Computed values

Compound	Space group	System	Theory	Remark	Result	observed
Fe5Co2Ni3	P4/mmm	+2.25% shear strain between [001] and [110]	GGA-PBEsol	-	electronic DOS in a window of about ±0.2 eV centered on the Fermi energy 0.942 states/eV per atom; spin polarization near the Fermi level -29.03 %; largest on-site spin moment 2.548 μ_B; E_strain 2.293 meV/atom; σ_shear 2.945 GPa	-
austenite (Fe)	-	-	GGA-PBE	not the ground state; doubtful	electronic DOS in a window of about ±0.2 eV centered on the Fermi energy 1.480 states/eV per atom; C11 334.9 GPa; C12 148.8 GPa; ν_VRH 0.230; speed of sound (longitudinal, polycrystalline) 6.706 km/s	C11 154 GPa (fcc, 1428 K), C12 122 GPa (γ (fcc), single crystal, 1428 K, adiabatic, approximate); Fe (Im-3m): Poisson's ratio 0.28 (welded), longitudinal speed of sound 5900 m/s (298 K)
SrCo2ZrO6	P4/mmm	at 12 GPa	optB88-vdW	doubtful	electronic DOS in a window of about ±0.2 eV centered on the Fermi energy 0.393 states/eV per atom	-
NaZn2Ge2	I4/mmm	-1% uniaxial strain along [001]	DFT-LDA	-	electronic DOS in a window of about ±0.2 eV centered on the Fermi energy 0.186 states/eV per atom; E_strain 0.933 meV/atom; longitudinal stress in uniaxial tension (+) or compression (−) -1.337 GPa	-
ordered Ge₀.₈₇₅Sn₀.₁₂₅	Amm2, no. 38	-	GFN1-xTB (tight binding)	-	electronic DOS in a window of about ±0.2 eV centered on the Fermi energy 0.028 states/eV per atom	-
VTaC₂	R3̄m, no. 166	-	optB88-vdW	-	electronic DOS in a window of about ±0.2 eV centered on the Fermi energy 0.430 states/eV per atom; average band velocity magnitude at EF 4.657 10⁵ m/s	-
TaTi₂W₄Al	P4/mmm, no. 123	-	GGA-PBE	-	electronic DOS in a window of about ±0.2 eV centered on the Fermi energy 1.203 states/eV per atom	-
SrNi₂As₂	P4/nmm, no. 129	-	GGA-PBEsol	-	electronic DOS in a window of about ±0.2 eV centered on the Fermi energy 0.650 states/eV per atom	-